r2SCAN with spin-orbit coupling predicts that rhombohedral SnY$_{2}$Tl$_{2}$S$_{5}$ (R3m, rhombohedral) has a single-axis share of the spin texture at the conduction band minimum in r²SCAN of 99 % and a r2SCAN VBM valley splitting of 0.000 meV.